Computed values

SbTe5 (space group P-3m1, trigonal) was studied in r2SCAN+rVV10, where its net moment equals 0.00 μB per atom.
Al3Si10P3 (space group Pmm2, orthorhombic) was studied in r2SCAN+rVV10, where its volume equals 20.3 Å³ per atom.
Within HSE06, Pa3AgN4S2 (space group P-3m1, trigonal) is found to have a theoretical least direct gap of 2.69 eV, a theoretical band gap with spin-orbit coupling of 2.47 eV, a density of 9.38 g/cm³ and an energy above competing phases of 15 meV/atom.
Within r2SCAN, ScOF (space group P-6m2, hexagonal) is found to have a density of 3.09 g/cm³, an energy above competing phases of 214 meV/atom and a cohesive energy of 6.44 eV/atom.
Within r2SCAN+U, Ta3TiO6 (space group R-3, rhombohedral) (temperature: 300, grain: 50) is found to have a lattice thermal conductivity in its best direction at 300 K by the Boltzmann equation in r2SCAN+U of 13.50 W/(m K), a mean lattice thermal conductivity with one isotope of each element at 300 K by the Boltzmann equation in r2SCAN+U of 11.67 W/(m K), a share of the heat-carrying phonons' scattering that is by four-phonon collisions at 300 K by the Boltzmann equation in r2SCAN+U of 1.9 %, a free path beyond which half of the heat is carried at 300 K by the Boltzmann equation in r2SCAN+U of 127.8 nm, a lattice thermal conductivity along a at 300 K by the Boltzmann equation in r2SCAN+U of 10.74 W/(m K) and a lattice thermal conductivity along b at 300 K by the Boltzmann equation in r2SCAN+U of 10.74 W/(m K).
Cu6SrO4 (space group Pban, orthorhombic) was studied in r2SCANh, where its theoretical least direct gap equals 1.90 eV, its density equals 5.38 g/cm³ and its energy above competing phases equals 53 meV/atom.
Zn8Cu9Ca2 (space group R-3m, rhombohedral) was studied in r2SCAN, where its bulk modulus equals 100 GPa.
BaEuF4 (space group R-3m) was studied in r2SCAN, where its density equals 5.61 g/cm³, its energy above competing phases equals 15 meV/atom and its cohesive energy equals 5.41 eV/atom.